At the DFT-r2SCAN level, orthorhombic Y3C4H2 (space group Cmmm, orthorhombic) shows a ρ of 4.91 g/cm^3, an energy relative to the most stable decomposition products of 89 meV atom⁻¹, an energy of cohesion of 5.73 eV/atom and a DOS at the Fermi level of 0.22 per eV per atom.
According to r2SCAN+rVV10, monoclinic KSbS2 (space group C2/c, monoclinic) has a ρ of 3.26 g/cm^3, an energy relative to the most stable decomposition products of -24 meV atom⁻¹ and an energy of cohesion of 3.34 eV/atom. Experimentally, KSbS2 (C2/c) has a density of 3.19 g/cm³ (direct density measurement).
According to DFT-r2SCAN, tetragonal SrCuAsN (space group P4/nmm, tetragonal) has a ρ of 5.84 g/cm^3, an energy relative to the most stable decomposition products of 109 meV atom⁻¹, an energy of cohesion of 3.94 eV/atom and a DOS at the Fermi level of 0.20 per eV per atom.
According to DFT-r2SCAN, half-Heusler yttrium palladium bismuthide has a ρ of 8.98 g/cm^3, an energy relative to the most stable decomposition products of -144 meV atom⁻¹ and an energy of cohesion of 4.55 eV/atom.
According to DFT-r2SCAN, hexagonal ZrCuSn (space group P6_3mc, hexagonal) has a ρ of 8.06 g/cm^3, an energy relative to the most stable decomposition products of 9 meV atom⁻¹, an energy of cohesion of 4.71 eV/atom and a DOS at the Fermi level of 0.39 per eV per atom.
At the DFT-r2SCAN level, hexagonal Sc5Sn3 (space group P6_3/mcm, hexagonal) shows a ρ of 5.15 g/cm^3, an energy relative to the most stable decomposition products of -82 meV atom⁻¹, an energy of cohesion of 4.49 eV/atom and a DOS at the Fermi level of 0.62 per eV per atom.
According to r2SCAN+rVV10, orthorhombic CsP (space group P2_12_12_1, orthorhombic) has a ρ of 4.00 g/cm^3, an energy relative to the most stable decomposition products of 14 meV atom⁻¹ and an energy of cohesion of 2.74 eV/atom.
At the DFT-r2SCAN level, tetragonal BaBeS2 (space group I-42d, tetragonal) shows a ρ of 3.97 g/cm^3, an energy relative to the most stable decomposition products of 133 meV atom⁻¹ and an energy of cohesion of 4.63 eV/atom.
According to DFT-r2SCAN, cubic Ba2YAsO6 (space group Fm-3m, cubic) has a ρ of 6.45 g/cm^3, an energy relative to the most stable decomposition products of 54 meV atom⁻¹ and an energy of cohesion of 5.65 eV/atom.
At the DFT-r2SCAN level, rhombohedral ScIn(BO3)2 (space group R-3, rhombohedral) shows a ρ of 4.49 g/cm^3, an energy relative to the most stable decomposition products of -3 meV atom⁻¹ and an energy of cohesion of 6.37 eV/atom.
At the r2SCAN+rVV10 level, orthorhombic LiPa3S8 (space group Amm2, orthorhombic) shows a ρ of 5.15 g/cm^3, an energy relative to the most stable decomposition products of 103 meV atom⁻¹ and an energy of cohesion of 5.55 eV/atom.
According to DFT-r2SCAN, tetragonal CuAu4 (space group I4/m, tetragonal) has a ρ of 17.12 g/cm^3, an energy relative to the most stable decomposition products of 20 meV atom⁻¹ and a DOS at the Fermi level of 0.27 per eV per atom.
At the r2SCAN+rVV10 level, RbScF4 (space group P4/mmm) shows a ρ of 3.23 g/cm^3 and an energy of cohesion of 5.31 eV/atom.
According to DFT-r2SCAN, hexagonal NaYPd2As2 (space group P6_3/mmc, hexagonal) has a ρ of 6.37 g/cm^3, an energy relative to the most stable decomposition products of 59 meV atom⁻¹, an energy of cohesion of 4.07 eV/atom and a DOS at the Fermi level of 0.48 per eV per atom.
At the DFT-r2SCAN level, tetragonal CsPbH (space group P4/nmm, tetragonal) shows a ρ of 4.46 g/cm^3, an energy relative to the most stable decomposition products of 218 meV atom⁻¹, an energy of cohesion of 2.00 eV/atom and a DOS at the Fermi level of 0.34 per eV per atom.
At the r2SCAN+rVV10 level, monoclinic Ge3TeI2Br2 (space group Cm, monoclinic) shows a ρ of 5.02 g/cm^3 and an energy of cohesion of 2.88 eV/atom.